Task: estimate the r2SCAN+rVV10 result for NbNi2TeSe2 in P21/m.
Answer: ρλ figure of merit along the worst transport axis 88.1 ×10⁻¹⁶ Ω m²

Task: estimate the r²SCAN result for Sr2Rh3Sb in P63/mmc.
Answer: ρλ figure of merit along the worst transport axis 27.2 ×10⁻¹⁶ Ω m²

Task: estimate the r²SCAN result for Bi₂CNi₄ in No. 139.
Answer: ρλ figure of merit along the worst transport axis 14.1 ×10⁻¹⁶ Ω m²

Task: estimate the r²SCAN result for Pd₅SnY₆ in No. 65.
Answer: ρλ figure of merit along the worst transport axis 17.6 ×10⁻¹⁶ Ω m²

Task: estimate the r²SCAN result for LaAu2In4 in Pnma.
Answer: ρλ figure of merit along the worst transport axis 45.5 ×10⁻¹⁶ Ω m²

Task: estimate the r²SCAN result for AsMn₂Pd₉ in No. 123.
Answer: ρλ figure of merit along the worst transport axis 15.4 ×10⁻¹⁶ Ω m² and spin polarization P of the electric current 13 %

Task: estimate the r²SCAN result for Au₂LaMgZn in No. 119.
Answer: ρλ figure of merit along the worst transport axis 12.7 ×10⁻¹⁶ Ω m²

Task: estimate the r²SCAN result for AsN₂SbTi₄ in No. 187.
Answer: ρλ figure of merit along the worst transport axis 16.4 ×10⁻¹⁶ Ω m²

Task: estimate the r²SCAN result for Ir₅Mg₆Zn in No. 65.
Answer: ρλ figure of merit along the worst transport axis 17.2 ×10⁻¹⁶ Ω m²

Task: estimate the r²SCAN result for In₃Ir₂La₃ in No. 12.
Answer: ρλ figure of merit along the worst transport axis 32.0 ×10⁻¹⁶ Ω m²

Task: estimate the r²SCAN result for Ag₆Al₃La₂ in No. 189.
Answer: ρλ figure of merit along the worst transport axis 26.5 ×10⁻¹⁶ Ω m²

Q: What does r²SCAN give for Au₃Ba₂PdSn₄ in No. 115?
A: The ρλ figure of merit along the worst transport axis is 34.5 ×10⁻¹⁶ Ω m².

Q: What does r²SCAN give for ordered YNi₂In₀.₅Ga₁.₅ in No. 115?
A: The ρλ figure of merit along the worst transport axis is 17.1 ×10⁻¹⁶ Ω m².

Task: estimate the r²SCAN result for Ni₈P₂Sb in No. 12.
Answer: ρλ figure of merit along the worst transport axis 21.3 ×10⁻¹⁶ Ω m²

Q: What does r²SCAN give for Cu₂Ti in No. 139?
A: The ρλ figure of merit along the worst transport axis is 48.7 ×10⁻¹⁶ Ω m².

Task: estimate the r²SCAN result for Al₆AuRu₅ in No. 71.
Answer: ρλ figure of merit along the worst transport axis 22.7 ×10⁻¹⁶ Ω m²

Task: estimate the r²SCAN result for AlIr₄Mg₃ in No. 123.
Answer: ρλ figure of merit along the worst transport axis 13.4 ×10⁻¹⁶ Ω m²

Q: What does r2SCAN+rVV10 give for Ba₅LaTe₆ in No. 12?
A: The ρλ figure of merit along the worst transport axis is 62.1 ×10⁻¹⁶ Ω m².

Task: estimate the r²SCAN result for La2Co9Al in Cmmm.
Answer: ρλ figure of merit along the worst transport axis 18.1 ×10⁻¹⁶ Ω m² and spin polarization P of the electric current 47 %

Q: What does r2SCAN+U give for FeCr3(PO4)6 in P1?
A: The ρλ figure of merit along the worst transport axis is 473 ×10⁻¹⁶ Ω m² and the spin polarization P of the electric current is 100 %.

Task: estimate the r²SCAN result for Ru₂Ta₆Ti in No. 12.
Answer: ρλ figure of merit along the worst transport axis 15.4 ×10⁻¹⁶ Ω m²

Q: What does r²SCAN give for AlCu₃Sc₄ in No. 123?
A: The ρλ figure of merit along the worst transport axis is 16.1 ×10⁻¹⁶ Ω m².

Q: What does r2SCAN+rVV10 give for Ca₂La₂NSb₂ in No. 139?
A: The ρλ figure of merit along the worst transport axis is 59.2 ×10⁻¹⁶ Ω m².

Q: What does r²SCAN give for Ni₃Si₂ in No. 43?
A: The ρλ figure of merit along the worst transport axis is 29.2 ×10⁻¹⁶ Ω m².